Simulation summary

According to DD-r²SCAN, S on the O site (SO) in HfZrO$_{4}$ [Pc, #7] (on the O site with 2 Hf + 1 Zr neighbours at a mean 2.11 Å, net spin 0 μB at charge +4 and 1 μB at charge +3, in a metastable form at charge +4) (remark: it has rearranged away from the named sites; one charge is never the lowest (negative U)) has a transition level above valence band (+4/+3) of 2.17 eV and a transition level below conduction band (+4/+3) of 4.16 eV.
At the HSE level, W on the Hf site (WHf) in orthorhombic HfO$_{2}$ [Pca2$_{1}$, #29] (net spin 1 μB at charge +1 and 2 μB at charge 0) shows a transition level above valence band (+1/0) of 3.43 eV and a transition level below conduction band (+1/0) of 2.65 eV.
According to HSE, a H interstitial defect (H$_{i}$) in cubic Y$_{2}$O$_{3}$ (net spin 1 μB at charge 0 and 0 μB at charge -1, in a metastable form at charge 0) (remark: one charge is never the lowest (negative U)) has a transition level above valence band (0/-1) of 1.79 eV and a transition level below conduction band (0/-1) of 3.87 eV.
According to DD-RSH-CAM, Ag on Zn's site in MgZnSe2 [P-4m2] (an ordered alloy) (remark: less sure for a partly filled d or f shell; a charge may not be stable; a lower state may be missing; this method missed its lab check) has a transition level above valence band (+2/+1) of 0.13 eV and a transition level below conduction band (+2/+1) of 3.62 eV.
According to r²SCAN, the Au–Se complex (AuSi–SeSi) in Si (in its lowest form at each charge) (remark: one charge would lose its carrier to a band) has a transition level above valence band (0/-1) of 0.77 eV, a pressure coefficient of the transition level's height above the valence band (0/-1) of -3 meV/GPa and a pressure coefficient of the transition level's depth below the conduction band (0/-1) of -15 meV/GPa.
At the DD-r²SCAN level, Ni on the Hf site (NiHf) in zircon-type HfSiO$_{4}$ (net spin 3 μB at charge -1 and 2 μB at charge -2) shows a transition level above valence band (-1/-2) of 2.07 eV and a transition level below conduction band (-1/-2) of 6.51 eV.
According to DD-r²SCAN, the Al–vacancy complex (AlGe–VO) in alpha-quartz GeO$_{2}$ (in its lowest form at each charge) (remark: the pair may not be bound; not checked against measurements) has a transition level above valence band (0/-1) of 4.93 eV, a pressure coefficient of the transition level's height above the valence band (0/-1) of -30 meV/GPa and a pressure coefficient of the transition level's depth below the conduction band (0/-1) of 77 meV/GPa.
At the DD-r²SCAN level, Co on the Mg site (CoMg) in MgO (net spin 1 μB at charge +2 and 0 μB at charge +1) (remark: the spin is unsure; a lower electronic state was found) shows a transition level above valence band (+2/+1) of 1.17 eV and a transition level below conduction band (+2/+1) of 7.46 eV.
At the HSE level, interstitial H in theta-Al2O3 [C2/m] (net spin 0 μB at charge +1 and 1 μB at charge 0) (remark: one charge is never the lowest (negative U)) shows a transition level above valence band (+1/0) of 5.42 eV and a transition level below conduction band (+1/0) of 1.16 eV.
According to DD-PBE0 on r²SCAN geometries, an Fe atom dissolved interstitially in amorphous HfO$_{2}$ (mean over cells' lowest sites) (remark: not checked against measurements; a learned potential made the glass; charge or spin leaves the guest in some cells; this method may prefer other sites) has a transition level above valence band (+1/0) of 4.68 eV and a transition level above valence band (0/-1) of 5.04 eV.
At the r²SCAN with HSE06 band edges level, an Ag interstitial defect (Ag$_{i}$) in monoclinic ScAl$_{7}$N$_{8}$ [Cm, #8] (an ordered alloy) (remark: a lower state may be missing; less sure for a partly filled d or f shell; a charge may not be stable; an unsure finite-size correction; the carriers may be the host's own; the host's gap may be too narrow) shows a transition level above valence band (+3/+2) of 0.20 eV and a transition level below conduction band (+3/+2) of 5.15 eV.
At the DD-RSH-CAM level, Nb on the Sc site (NbSc) in bixbyite Sc$_{2}$O$_{3}$ (on the 8a site with 6 O neighbours at a mean 2.12 Å) (remark: less sure for a partly filled d or f shell; the host's gap may be too wide) shows a transition level above valence band (+2/+1) of 4.24 eV, a transition level below conduction band (+2/+1) of 3.03 eV, a transition level above valence band (+1/0) of 5.24 eV, a transition level below conduction band (+1/0) of 2.03 eV, a transition level above valence band (0/-1) of 5.90 eV and a transition level below conduction band (0/-1) of 1.38 eV.
At the HSE level, Sc on Ti's site in cubic SrTiO3 [Pm-3m] (remark: less sure for a partly filled d or f shell; the host's gap is unsure; set by a bond between the host's own atoms, which hardly bind the guest; not checked against measurements) shows a transition level above valence band (+1/-1) of 0.46 eV and a transition level below conduction band (+1/-1) of 2.87 eV.
According to HISS, the Si–vacancy complex (SiAl–VN) in AlN (net spin 0 μB at charge 0 and 1 μB at charge -1) (remark: this method missed its lab check) has a transition level above valence band (0/-1) of 5.34 eV and a transition level below conduction band (0/-1) of 1.28 eV.
According to HSE, C on the O site (CO) in orthorhombic MgZnO$_{2}$ [Pmc2$_{1}$, #26] (an ordered alloy, on the 2a site with 2 Mg + 2 Zn neighbours at a mean 1.98 Å) (remark: the host's gap may be too narrow) has a transition level above valence band (+2/0) of 2.25 eV, a transition level below conduction band (+2/0) of 1.62 eV, a transition level above valence band (0/-1) of 3.21 eV and a transition level below conduction band (0/-1) of 0.65 eV.
According to HISS, Au on the Zr site (AuZr) in monoclinic ZrO$_{2}$ [P2$_{1}$/c, #14] (net spin 0 μB at charge -1 and 1 μB at charge -2) (remark: this method missed its lab check) has a transition level above valence band (-1/-2) of 3.86 eV and a transition level below conduction band (-1/-2) of 2.28 eV.
At the HSE level, Be on Ga's site in β-Ga2O3 [C2/m] (on the Ga site with 4 O neighbours at a mean 1.84 Å, net spin 1 μB at charge 0 and 0 μB at charge -1) shows a transition level above valence band (0/-1) of 1.20 eV and a transition level below conduction band (0/-1) of 3.01 eV.
According to r²SCAN, Cl on C's site next to vanadium (V, which isn't a vacancy) on Si's site in 4H-SiC [P63mc] (on the quasi-cubic site of C and the quasi-cubic site of Si, net spin 1 μB at charge +3 and 2 μB at charge +2) (remark: this method missed its lab check) has a transition level above valence band (+3/+2) of 0.41 eV and a transition level below conduction band (+3/+2) of 2.20 eV.
At the HSE level, Pd on the Al site (PdAl) in cubic Ga$_{7}$AlAs$_{8}$ [F$\bar{4}$3m, #216] (an ordered alloy) (remark: spin-orbit coupling matters here, and is left out; less sure for a partly filled d or f shell) shows a transition level above valence band (+1/0) of 0.18 eV, a transition level below conduction band (+1/0) of 1.30 eV, a transition level above valence band (0/-1) of 0.61 eV and a transition level below conduction band (0/-1) of 0.88 eV.
According to HSE06 + a hydrogenic model with r²SCAN's band mass, P on the Te site (PTe) in tellurobismuthite (Bi$_{2}$Te$_{3}$) (on the 6c site with 3 Bi + 2 Te neighbours at a mean 3.36 Å) (remark: spin-orbit coupling matters here, and is left out; not converged with the cell's size; this method missed its lab check) has a transition level above valence band (0/-1) of 0.00 eV and a transition level below conduction band (0/-1) of 0.86 eV.
According to r²SCAN, the Be–Ge complex (BeC–GeC) in diamond (C) (in its lowest form at each charge) has a transition level above valence band (0/-1) of 3.07 eV, a pressure coefficient of the transition level's height above the valence band (0/-1) of 13 meV/GPa and a pressure coefficient of the transition level's depth below the conduction band (0/-1) of -8 meV/GPa.
At the G₀W₀@r²SCAN + r²SCAN relaxation energies level, Pb on the La site (PbLa) in cubic La$_{2}$O$_{3}$ (on the 8a site with 6 O neighbours at a mean 2.45 Å) (remark: spin-orbit coupling matters here, and is left out; r2SCAN misplaces the host's 4f levels; the host's gap may be too narrow; not converged with the cell's size; not checked against measurements) shows a transition level above valence band (+1/-1) of 2.10 eV.
According to DD-RSH-CAM, a B interstitial defect (B$_{i}$) in cubic InAl$_{3}$As$_{4}$ [P$\bar{4}$3m, #215] (an ordered alloy) (remark: a charge may not be stable; a lower state may be missing; this method missed its lab check) has a transition level above valence band (+3/+1) of 0.15 eV and a transition level below conduction band (+3/+1) of 2.11 eV.
At the dielectric-dependent range-separated hybrid r²SCAN level, Re adatom on a freestanding 2H-WS$_{2}$ monolayer (remark: the same atoms are lower as another defect; such values missed their lab check) shows a transition level above valence band (+1/0) of 1.43 eV, a transition level below conduction band (+1/0) of 1.50 eV, a transition level relative to the vacuum level (+1/0) of -5.00 eV, a transition level above valence band (0/-1) of 2.15 eV, a transition level below conduction band (0/-1) of 0.77 eV and a transition level relative to the vacuum level (0/-1) of -4.28 eV.